Simulation summary

At the PET-OMat-S (machine-learned potential) level, ZnO (#156) ((0001) plane strained biaxially by -2.4%) shows a lowest optical phonon at the zone centre (negative if imaginary) of 55.98 cm⁻¹.
According to r²SCAN, PtN2 (Pa-3) (+1.5% uniaxial strain along [001]) has a lowest optical phonon at the zone centre (negative if imaginary) of 176.2 cm⁻¹, a mean electronic relative permittivity of 18.63 and a long-wavelength refractive index (mean over directions) of 4.316.
At the GFN1-xTB (tight binding) level, GaAlP2 (R3m) (+0.75% biaxial strain in the (0001) plane) shows a lowest optical phonon at the zone centre (negative if imaginary) of 82.68 cm⁻¹.
According to r²SCAN, TaVWRu (P4mm) (-4.5% uniaxial strain along [110]) has a lowest optical phonon at the zone centre (negative if imaginary) of 107.0 cm⁻¹.
According to rev-vdW-DF2, AuTeH (#2) has a lowest optical phonon at the zone centre (negative if imaginary) of 38.19 cm⁻¹.
According to PBEsol, SnNi2 (#227) has a lowest optical phonon at the zone centre (negative if imaginary) of -79.49 cm⁻¹.
According to SevenNet-0 (machine-learned potential), Ga2ZnZr (#123) (pressure: 1.5 GPa) has a lowest optical phonon at the zone centre (negative if imaginary) of 109.8 cm⁻¹.
At the MACE-MPA-0+D3(BJ) (machine-learned potential) level, Sr2ScBiO6 (R-3) (on the lattice of Ba2ScBiO6) shows a lowest optical phonon at the zone centre (negative if imaginary) of -40.11 cm⁻¹.
According to r²SCAN, Ba5SSe4 (#71) (+1.6% [010] uniaxial strain) has a lowest optical phonon at the zone centre (negative if imaginary) of 50.08 cm⁻¹, a mean electronic relative permittivity of 4.655 and a long-wavelength refractive index (mean over directions) of 2.158.
According to SevenNet-0 (machine-learned potential), AlPtMg2 (#194) has a lowest optical phonon at the zone centre (negative if imaginary) of 62.87 cm⁻¹.
At the PBEsol level, Co3Ge2 (R-3m) shows a lowest optical phonon at the zone centre (negative if imaginary) of 87.29 cm⁻¹.
At the r²SCAN level, RuPSe (P21/c) (at 12 GPa) shows a lowest optical phonon at the zone centre (negative if imaginary) of 142.2 cm⁻¹.
At the EAM (force field) level, Au3Zr (#194) shows a lowest optical phonon at the zone centre (negative if imaginary) of 37.46 cm⁻¹.
At the LDA level, Sc6SiGeC2 (#225) shows a lowest optical phonon at the zone centre (negative if imaginary) of 88.11 cm⁻¹.
At the r²SCAN level, InCuRu (#129) shows a lowest optical phonon at the zone centre (negative if imaginary) of 69.11 cm⁻¹.
According to BEEF-vdW, SrCaPt3Zn (R3m) has a lowest optical phonon at the zone centre (negative if imaginary) of 66.08 cm⁻¹.